Calculated properties

Crystal  Space group  Case  Theory  Remark  Result
cesium protactinium sulfide CsPaS3  Pm-3m  -  r²SCAN+rVV10  -  B_0 70 GPa
NiRuGa2 intermetallic  Fm-3m  -  DFT (r2SCAN)  -  formation energy -0.35 eV atom⁻¹
nickel iridium silicide NiIr3Si2  P-4m2  (1 1 0) surface plane, spin polarisation off  DFT (r2SCAN)  -  surface energy σ 2.33 J/m^2
tricopper arsenide  Cmcm  -  DFT (r2SCAN)  -  theoretical bandgap 0.00 eV
Mn2Sc3AlO8  P4332  -  r²SCAN+U  -  formation energy -3.28 eV atom⁻¹
tungsten cobalt germanide W2CoGe  P4/nmm  -  DFT (r2SCAN)  -  theoretical bandgap 0.00 eV
CsSc9Te12  P-31m  -  r²SCAN+rVV10  the magnetic order is undecided  largest site-resolved magnetic moment 0.10 Bohr magnetons; μ_0M 0.01 T; absolute value of the spin polarization at E_F 5 %; FM stabilisation energy against the most favourable competing order 1 meV per magnetic atom
CrSb2O6  C2/c  -  r²SCAN+U  -  B_0 181 GPa
TiSi2N4  P-3m1  neutral nitrogen monovacancy (VN)  r²SCAN with the RPA's correction  -  V_N formation energy (RPA-corrected) 3.04 eV
LaRu3B2  P6/mmm  -  DFT (r2SCAN)  -  B_0 222 GPa
hafnium molybdate  P6_3/m  -  hybrid DFT (HSE06)  -  theoretical bandgap 5.08 eV
Ag7CuMnGa7O8S8  P1  -  DFT (r2SCAN)  the magnetic order is undecided  net spin moment 0.12 μB/atom